First-principles data

With HLE16, we obtain for Cs2TlAs (Amm2) (remark: doubtful) an average electronic part of the relative permittivity of 6.609 and a directionally averaged long-wavelength refractive index of 2.571.
Calculations on the (010) SrCuMnTe<sub>3</sub> surface (P2<sub>1</sub>/m, monoclinic) (6.2 Å film) with HSE06 (remark: doubtful: it includes the strain energy of another functional's geometry) yield a γ<sub>surf</sub> of 0.4 J m-2.
Calculations on Pt<sub>Ir</sub> in YIrZn (Cmcm, orthorhombic) (1 in 12) with r2SCAN+rVV10 yield an average DOS within approximately ±0.4 eV of the Fermi level of 0.452 states/eV per atom.
With PBEsol, we obtain for Ag<sub>Au</sub> in Hf<sub>3</sub>Au<sub>2</sub>Al (Fd-3m, cubic) (1 in 8) an energy of substitution of 0.9 eV.
Calculations on ScCoC<sub>2</sub> (P4/nmm, tetragonal) with r2SCAN+rVV10 yield a volume of 10 Å³/atom.
With PBEsol, we obtain for Pd<sub>Cr</sub> in A15 trichromium silicide (1 in 24) an energy of substitution of 1.6 eV.
Calculations on the (10-10) CaLa<sub>2</sub>Te<sub>3</sub> surface (P-3m1, trigonal) (15.5 Å film) with r2SCAN yield an average nearest-neighbor distance ⟨d<sub>NN</sub>⟩ of 3.134 Å, a slab thickness between the outermost nuclei of 14.31 Å and a minimum interatomic distance of 3.024 Å.
With r2SCAN+D3(BJ), we obtain for neutral Va<sub>O</sub> (site 2 of 7) in BaCuP<sub>2</sub>O<sub>7</sub> (P-1, triclinic) (44-atom cell) a total magnetic moment per cell of 4 Bohr magnetons and a largest single-site spin moment (m<sub>max</sub>) of 0.734 Bohr magnetons.
Calculations on the (100) HfWO<sub>4</sub> surface (P4/nmm, tetragonal) (5.3 Å film) with PET-OMat-S (machine-learned potential) (remark: doubtful: the cells may differ in a second way, such as a distortion that only some of them made, so their differences needn't come from the stated change) yield a γ<sub>surf</sub> of 1.7 J m-2.
Calculations on Sc<sub>8</sub>P<sub>4</sub>SeS<sub>3</sub> (Fmm2, orthorhombic) with r2SCAN yield an average DOS within approximately ±0.4 eV of the Fermi level of 0.363 states/eV per atom and an enthalpy of mixing ΔH<sub>mix</sub> from the Pmmn end members Sc<sub>2</sub>PSe and Sc<sub>2</sub>PS of 3.344 meV per atom.
Calculations on Ga<sub>2</sub>Te<sub>4</sub>S (C2/m, monoclinic) with r2SCAN+D3(BJ) yield a conduction-band effective mass of 0.34 m₀.
Calculations on the (110) surface of Ni2AgCuIn8 (P422) (4.6 Å film) with BEEF-vdW (remark: doubtful: it includes the strain energy of another functional's geometry) yield a γ<sub>surf</sub> of 0.6 J m-2.
Calculations on I<sub>Te</sub> in Sn<sub>4</sub>Sb<sub>3</sub>Te (Cmmm, orthorhombic) (1 in 4) with LDA yield an average DOS within approximately ±0.4 eV of the Fermi level of 0.490 states/eV per atom.
With LDA, we obtain for BaCaZnTe<sub>3</sub> (Cmcm, orthorhombic) a theoretical largest gap near E<sub>F</sub> of 1.605 eV and a theoretical HOMO-LUMO gap of 1.605 eV.
Calculations on the (100) La<sub>4</sub>SnSe<sub>3</sub> surface (I4/mmm, tetragonal) (15.4 Å film) with PBEsol yield a workfunction of 2.9 eV.
Calculations on neutral Au<sub>Sc</sub> in MgScAu<sub>2</sub>Si<sub>2</sub> (P-6m2, hexagonal) (24-atom cell) with HSE12s yield an average DOS within approximately ±0.4 eV of the Fermi level of 0.243 states/eV per atom.
With r2SCAN, we obtain for the (110) Mo<sub>2</sub>IrCo surface (P4/mmm, tetragonal) (5.7 Å film) an average nearest-neighbor distance ⟨d<sub>NN</sub>⟩ of 2.553 Å, a slab thickness between the outermost nuclei of 3.743 Å and a minimum interatomic distance of 2.470 Å.
Calculations on the (100) Ca<sub>2</sub>MgAsSb surface (Cmc2<sub>1</sub>, orthorhombic) (8.8 Å film) with HSE06 yield a γ<sub>surf</sub> of 0.9 J m-2.
Calculations on Cu<sub>3</sub>Al<sub>2</sub>Te<sub>6</sub> (R3, rhombohedral) with LDA yield a theoretical bandgap of 0.0 eV.
Calculations on Pt<sub>Mg</sub> in zincblende magnesium selenide (1 in 27) with r2SCAN yield an energy of substitution of 4.6 eV.
Calculations on Y<sub>Ta</sub> in TaSn<sub>3</sub>SSe<sub>7</sub> (P3m1, trigonal) (1 in 4) with r2SCAN+D3(BJ) yield an average DOS within approximately ±0.4 eV of the Fermi level of 0.144 states/eV per atom.
Calculations on Pb<sub>In</sub> in Au<sub>3</sub>In<sub>3</sub>Sb (R-3, rhombohedral) (1 in 12) with PBEsol yield an energy of substitution of 0.2 eV.
With r2SCAN, we obtain for Sc<sub>Ni</sub> in perovskite LaNiO<sub>3</sub> (R-3c, rhombohedral) (25% Sc) an average DOS within approximately ±0.4 eV of the Fermi level of 0.135 states/eV per atom, a spin polarization ratio near the Fermi energy of 99.48 %, a total magnetic moment per cell of 3 Bohr magnetons and a largest single-site spin moment (m<sub>max</sub>) of 1.234 Bohr magnetons.
With r2SCAN+D3(BJ), we obtain for a sheet of HfSSe (Cm, monoclinic) (2 layers) (remark: doubtful) an electron affinity (EA) of 5.0 eV.